DFT results

## β-Si<sub>3</sub>N<sub>4</sub>(0001) with 6.0 OH/nm² and 6.0 NH/nm², band of the Si-O stretch of OH bonded to Si (mixed with the antisymmetric Si-N stretch of NH bonded to two Si; one mode per cell) at the reacting site after the step O-H* + HfCl4 → O-HfCl3* + HCl, 1.5 nm² cell
HSE06-D3(BJ) results
remark: not checked against measurements; the product may have lower forms
infrared intensity per cell for polarization perpendicular to the surface: 25 km/mol

## adsorbate-free (0001) surface of the α polymorph of Al<sub>2</sub>O<sub>3</sub>, band of the symmetric N-C stretch of CH3 bonded to N (the lower in wavenumber of 2 such; one mode per cell) at the reacting site after the step SiMe2(NMe2)2 → SiMe2(NMe2)* + NMe2*, 1.4 nm² cell
rev-vdW-DF2 results
remark: not checked against measurements; other bonds also changed, which the equation doesn't show; the product may have lower forms
infrared intensity per cell for polarization perpendicular to the surface: 26 km/mol